HSE run on HfInTi3Zr3 (space group P3m1), superlattice with a 2 + 2 repeat finished: calculated electronic band gap = 0.0 eV